Q: What does DFT-HSE06 give for Cu_{Ge} in rutile GeO2 (charge -2, spin 1/2, about C2h symmetry, nucleus: Ge with 6 O at 1.83 to 1.96 Å, 3.38 Å from the atom with the most spin, mean of 2 alike) (remark: the isotropic part lacks core polarization)?
A: The principal HFCC A(⁷³Ge), smallest in magnitude is -1.97 MHz, the germanium-73 hyperfine tensor eigenvalue with the middle absolute value is -2.08 MHz and the ⁷³Ge A-tensor eigenvalue of largest magnitude is -2.60 MHz.

Task: estimate the DFT-r2SCAN result for an O atom (neighbours Zn at 1.84 Å (which has 4 O), Zn at 1.84 Å (4 O), In at 2.11 Å (4 O); H at 2.26 Å; 2.26 Å from the defect) at an O vacancy with one H 4.1 Å away (charge -1; as H on metal; the missing O was bonded to 1 In and 3 Zn; the metals nearest to the vacant site are In at 1.4 Å, Zn at 1.8 Å, Zn at 2.1 Å, Zn at 2.7 Å and Zn at 3.3 Å) in amorphous In-Zn mixed oxide with a molar In-to-Zn ratio of 1:3 (remark: not checked against measurements; a learned potential made the glass; it may ionize in a larger cell; metals trap two of the electrons, and in HSE06 such forms are almost never as stable as charge +1; without the cell's charged background, about 0.2 eV higher per unit of positive charge; with the core hole its sign may differ).
Answer: initial-state ΔBE(O 1s) vs. the O mean in the defect-free film -1.11 eV and initial-state O 1s core-level binding energy shift relative to the same atom in the defect-free structure -1.66 eV

Q: What does DFT-PBEsol give for the band of the torsion of OH bonded to Si (one mode per cell) at the reacting site before the step O-HfCl3* + iPrOH → O-HfCl2(OiPr)* + HCl (earlier: HfCl4 binds at O-H and loses Cl as HCl) on α-cristobalite SiO2(101) surface with 4.9 single silanol groups per nm² (computational cell 1.6 nm² in area) (remark: not checked against measurements; rough, from few k-points)?
A: The per-cell infrared absorption intensity summed over x and y in the surface plane is 110 km/mol.

Task: estimate the DFT-r2SCAN result for Ni on Dy's site in Dy2O3 [Ia-3] (on the 8a site with 6 O neighbours at a mean 2.28 Å).
Answer: unpaired electron count excluding 4f shells at charge +1 0.0, unpaired electron count excluding 4f shells at charge 0 1, unpaired electron count excluding 4f shells at charge -1 2, unpaired electron count excluding 4f shells at charge -2 1 and unpaired electron count excluding 4f shells at charge -3 0.0

Task: estimate the HSE06 on r2SCAN geometries result for an O atom (bonded to 4 In; 2.84 Å from the defect) at an O vacancy holding two H (charge +2; as one H on metal and a hydroxyl; the missing O was bonded to 3 In; nearest metals In at 2.2 Å, In at 2.3 Å, In at 2.4 Å, In at 3.2 Å and In at 3.2 Å) in amorphous In2O3 (remark: such values missed their lab check; a learned potential made the glass).
Answer: ¹⁷O quadrupolar coupling constant C_Q -2.47 MHz

Q: What does transition-state theory on RPBE//r2SCAN+rVV10 give for the etch step (*Ge)(*GeH)Ge(OH)2 + H2O(g) + NH3(g) → (*Ge)Ge(OH)3 + *GeH2 + NH3(g) (H2O breaking the Ge-Ge chain bond, with NH3 as the proton's relay; once the site has reacted with 1 H2O) on Ge(110) with a single hydrogen atom chemisorbed on each first-layer germanium atom (simulation box with 1.36 nm² in-plane area) (remark: r2SCAN+rVV10 missed its lab check on barriers)?
A: The log10 k (k in s⁻¹, reaction from the adsorbed state, 25 °C) is -18.3 and the log10 k (k in s⁻¹, reaction from the adsorbed state, 250 °C) is -5.3.

Task: estimate the harmonic transition-state theory on optB88-vdW//rev-vdW-DF2 result for the reaction HI* → H* + I* on Ru(0001) precovered with 1.3 cod per nm² (1.59 nm² cell, cod: 1,5-cyclooctadiene) (remark: the same calculation in rev-vdW-DF2 missed its lab check on clean surfaces' barriers; any barrier to entering the layer is left out; the saddle is mainly another motion than the bond's breaking).
Answer: log10 of the unblocked reaction probability per gas-surface encounter at 300 °C (no blocking by the layer) 0.0

Q: What does DD-PBE0 on HSE06 geometries give for Al on Mg's site next to Ti on Mg's site in MgO [Fm-3m] (charge +1, spin 1, about C2v symmetry, nucleus: Ti with 6 O at 2.14 to 2.17 Å, part of the defect and with the most spin) (remark: transition-metal guests' couplings missed their lab check; the orbital term is left out, and may be large)?
A: The dipolar hyperfine constant T for ⁴⁷Ti (A∥ = a_iso + 2T) is -6.11 MHz.

Q: What does PBEsol + a Boltzmann size-effect model give for Ni2AuSn4 [R-3m] (averaged over orientations, single crystal with fully diffuse surfaces) (remark: not checked against measurements; its bulk resistivity comes from a calculation that missed its lab check)?
A: The ρ(295 K) of a square wire, w = h = 5 nm is 41.3 micro-ohm cm, the ρ(295 K) of a square wire, w = h = 10 nm is 26.4 micro-ohm cm, the ρ(295 K) of a square wire, w = h = 20 nm is 18.8 micro-ohm cm and the ρ(295 K) of a square wire, w = h = 50 nm is 14.4 micro-ohm cm.

Task: estimate the DFT-r2SCAN result for the Al_{Ga}-N_{i} associate in hexagonal GaN (charge +2, C1 symmetry, local vibrational mode: the highest of 8, mainly a stretch of N-N).
Answer: Δω_harm (¹⁴N → ¹⁵N at the defect N) -33.0 cm^-1 and harmonic isotopic shift on substituting ¹⁵N for ¹⁴N at a site 1.18 Å from the defect's N -29.9 cm^-1

Q: What does PBEsol on r2SCAN geometries give for amorphous Ru37Ta37N26 with one Ru atom replaced by Sb (arithmetic mean over sites) (remark: not checked against measurements; a learned potential made the glass; only 1 site gave a value; sites were chosen for an easy hop of the host's atom)?
A: The binding energy with an adjacent ruthenium vacancy, positive when binding is favorable is -0.06 eV.

Q: What does r2SCAN+rVV10//rev-vdW-DF2 give for the reaction Al(EtCp)(CH3)* → Al(EtCp)* + CH3* on Al/Ru-terminated RuAl(110) (remark: the same calculation in rev-vdW-DF2 missed its lab check; an adsorbate's ring lies on the surface, and has nearly left its metal; the slab's lower magnetic state isn't used)?
A: The E_a from the adsorbed reactant is 0.57 eV.